Simulation summary

When cubic TaMn4Cd [F-43m, #216] is calculated with r²SCAN, the density of states within about 0.4 eV of the Fermi level is 1.002 states/eV per atom, the spin polarisation near the Fermi level is 2.03 % and the largest spin moment on one atom is 1.995 μB.
When boron at the carbon position (site 1 of 2) in beta-Nb2C (dopant: B, 8.33%) is calculated with r²SCAN, the density of states within about 0.4 eV of the Fermi level is 0.473 states/eV per atom.
We ran r²SCAN+rVV10 on platinum at the ruthenium position in tetragonal Ru2AlSi [P4/mmm, #123] (1/16 substitution) (remark: doubtful) and found that its density of states within about 0.4 eV of the Fermi level is 0.271 states/eV per atom.
When sulfur at the oxygen position in cubic La3AlO [Pm-3m, #221] (1/8 substitution) is calculated with OFR2, the density of states within about 0.4 eV of the Fermi level is 0.713 states/eV per atom.
When orthorhombic YMoO3 [Pnma, #62] is calculated with LDA (remark: not the ground state), the density of states within about 0.4 eV of the Fermi level is 0.656 states/eV per atom, the spin polarisation near the Fermi level is 11.64 % and the largest spin moment on one atom is 0.692 μB.
When cobalt at the nickel position (site 3 of 5) in tetragonal Ni12AlAs3 [P4/mmm, #123] (dopant: Co, 4.17%) is calculated with PBEsol, the density of states within about 0.4 eV of the Fermi level is 0.786 states/eV per atom.
We ran r²SCAN+rVV10 on CaMg4Ir [Pmma] and found that its density of states within about 0.4 eV of the Fermi level is 0.474 states/eV per atom.
When hexagonal MgPtSn [P-62m, #189] is calculated with M06-SX, the density of states within about 0.4 eV of the Fermi level is 0.261 states/eV per atom.
We ran r²SCAN on a neutral Al vacancy in Hf4ZnAlN2 [P-6m2] (32-atom cell) and found that its density of states within about 0.4 eV of the Fermi level is 0.400 states/eV per atom.
When rhombohedral Y3Fe8Ni [R-3m, #166] is calculated with HSE06, the density of states within about 0.4 eV of the Fermi level is 0.430 states/eV per atom, the spin polarisation near the Fermi level is -33.54 % and the largest spin moment on one atom is 2.903 μB.
When a neutral hydrogen interstitial in tetragonal Ti2NiAl [P4/mmm, #123] (32-atom simulation cell) is calculated with PBEsol, the density of states within about 0.4 eV of the Fermi level is 1.010 states/eV per atom.
We ran PBEsol on a neutral yttrium vacancy (14-fold site) in triclinic Y3Sb [P1, #1] (32-atom simulation cell) and found that its density of states within about 0.4 eV of the Fermi level is 1.366 states/eV per atom.
When zinc at the silicon position in tetragonal HfCu2Si2 [I4/mmm, #139] (1/10 substitution) is calculated with HSE06, the density of states within about 0.4 eV of the Fermi level is 0.175 states/eV per atom.
We ran rev-vdW-DF2 on a neutral Te vacancy (site 2 of 4) in Hf2ZrSe2Te4 [P3m1] (36-atom cell) and found that its density of states within about 0.4 eV of the Fermi level is 0.319 states/eV per atom.
When a neutral carbon antisite on the nitrogen site (site 3 of 3) in tetragonal HfTi5C3N3 [P4mm, #99] (48-atom simulation cell) is calculated with HSE06, the density of states within about 0.4 eV of the Fermi level is 0.229 states/eV per atom.
When a neutral iron vacancy in tetragonal ZrFe4P2 [P42/mnm, #136] (28-atom simulation cell) is calculated with HSE06, the density of states within about 0.4 eV of the Fermi level is 0.344 states/eV per atom, the spin polarisation near the Fermi level is -28.61 %, the net spin moment of the cell is 39.93 μB and the largest spin moment on one atom is 2.963 μB.